{"formula": "gas-phase electron-impact dissociative ionization SiH2ClBr + e⁻ → Br⁺ + SiH2Cl + 2e⁻", "xc": "PBE0-D3(BJ)//ωB97X-D3(BJ)", "remark": "not checked against measurements", "thermochemical threshold Eth(0 K) [eV]": 15.66}
{"formula": "atomic B adsorbed on Mo(110) precovered with 8.9 Cl per nm²", "case": "1.12 nm² cell", "xc": "r2SCAN+rVV10//rev-vdW-DF2", "remark": "the same calculation in rev-vdW-DF2 missed its lab check on clean surfaces; the surface itself rearranges; the layer rearranges into a higher form than its reference, and a lower one may exist; an adsorbed atom has sunk below the surface", "formation energy relative to BH3(g) and H2(g) [eV]": -0.27, "coverage-induced change in adsorption energy from the clean surface (positive if weaker) [eV]": 0.81}
{"formula": "wurtzite Al0.67Sc0.33N with Ga on 16.7% of the cation sites", "case": "(0001) film at +2% biaxial strain, one quasi-random Al24Sc16Ga8N48 cell, uniform polarization reversal through the layered hexagonal structure", "xc": "r2SCAN meta-GGA", "remark": "not checked against measurements", "switching barrier Eb [meV per formula unit]": 163.9, "reaction energy of polarization switching, E_final − E_initial, without dopant rearrangement [meV per formula unit]": 2.6}
{"formula": "Mo3 cluster on Cu(100)", "case": "no chemical reaction with the support", "xc": "RPBE", "remark": "the same calculation in r2SCAN+rVV10 missed its lab check", "energy of the heaped or upright form less the flat-lying form [eV]": 1.21}
{"formula": "amorphous gallium-zinc oxide (1:2 Ga:Zn)", "case": "H atom (of a hydroxyl; nearest O at 0.970 and 2.52 Å; its O has Ga at 1.92 Å (which has 4 O), Zn at 2.08 Å (4 O), Zn at 2.22 Å (5 O)) at interstitial H (charge +1; as a hydroxyl; nearest metals Ga at 2.4 Å, Zn at 2.5 Å, Zn at 2.6 Å, Ga at 2.8 Å and Zn at 3.1 Å)", "xc": "LAK on r2SCAN geometries", "remark": "such values missed their lab check, which had only other elements; a learned potential made the glass", "²H quadrupole coupling C_Q (eQV_zz/h) [MHz]": 0.289, "asymmetry parameter η of the electric field gradient tensor": 0.03}
{"formula": "coherent, periodic (111) multilayer of perovskite-phase SrTiO3 and BaTiO3", "case": "alternating layers 2 and 2 cation planes thick, mechanically free", "xc": "HSE06 on r2SCAN+rVV10 geometries", "remark": "not checked against measurements", "excess energy over a mechanical mixture of 0.5 perovskite SrTiO3 and 0.5 perovskite BaTiO3 [meV per formula unit]": 29.2}
{"formula": "diffusion of the interstitial H along the Σ5 (210)[001] symmetric tilt grain boundary in diamond-cubic Si", "case": "charge -1", "xc": "GGA-PBEsol", "remark": "not checked against measurements; no finite-size charge correction", "migration activation energy Ea,m parallel to [001] [eV]": 0.65, "migration activation energy Ea,m parallel to [1-20] [eV]": 0.85, "lowest-direction migration energy relative to bulk [eV]": 0.31}
{"formula": "HCl on fluorinated α-Al2O3(1-102) with a terminal F coverage of 8.2 nm⁻² and a bridging F coverage of 8.2 nm⁻²", "case": "coverage 0.82 × 10¹⁴ cm⁻², molecular state", "xc": "rev-vdW-DF2//r2SCAN+rVV10", "remark": "not checked against measurements; the surface is metastable, as it has a lower form", "adsorption energy, defined as E(adsorbate/surface) − E(surface) − E(free adsorbate) [eV]": -0.20}